{"compound": "AlGa6As6Sb", "space_group": "R3m, #160", "system": "neutral As on the Ga site (site 3 of 6), supercell size: 42 atoms, reference: pure elements", "method": "HSE06 hybrid DFT", "remark": "doubtful: it includes the strain energy of another functional's geometry", "energy of formation [eV]": 2.51}